DFT results

Calculations on KNd3Te4 (P63/mmc, #194) with r2SCAN+rVV10, with independent particles yield a film k at 193 nm of 1.76 and an optical constant n of the film at a wavelength of 193 nm of 1.77.